According to SevenNet-l3i5 (machine-learned potential), Cl<sub>6</sub>InPbSc (P312) (remark: without LO-TO splitting) has a highest-frequency Γ mode without LO–TO splitting of 241 cm-1.